* reactant complex of the gas-phase protonolysis Pt(acac)2 + (CH₃)₂NNH₂ → Pt(CH₃N(CH₃)NH)(acac) + Hacac, singlet; Hacac: acetylacetone (enol), acac: acetylacetonate: ωB97X-D3(BJ) Pt–O distance (bond broken in the reaction) 1.99 Å, MBO(Pt–O) for the bond broken during the reaction 1.20, H–N distance (bond broken in the reaction) 1.02 Å, MBO(H–N) for the bond broken during the reaction 0.99, d(Pt–N) for the bond formed by the reaction 4.32 Å, bond order (Mayer) of the Pt–N bond formed on going from reactants to products 0.00